DFT-LDA predicts that Y3Ru2Cu [P4/mmm, #123] has an average DOS within approximately ±0.2 eV of the Fermi level of 0.546 states/eV per atom. r2SCAN meta-GGA predicts that Ge4SnC3 [P3m1, #156] has an average DOS within approximately ±0.2 eV of the Fermi level of 0.164 states/eV per atom. HSE12s predicts that Cu2Au [Immm, #71] (on the lattice of Pd2Au) has an average DOS within approximately ±0.2 eV of the Fermi level of 0.234 states/eV per atom and an average Fermi velocity of 12.11 10⁵ m/s. GAM predicts that Ta2Mo [P4/nmm, #129] has an average DOS within approximately ±0.2 eV of the Fermi level of 0.884 states/eV per atom, a G_H of 105.5 GPa, a Young's modulus (Voigt–Reuss–Hill average) of 272.5 GPa, a C11 of 341.6 GPa, a C12 of 149.8 GPa and a C13 of 167.0 GPa.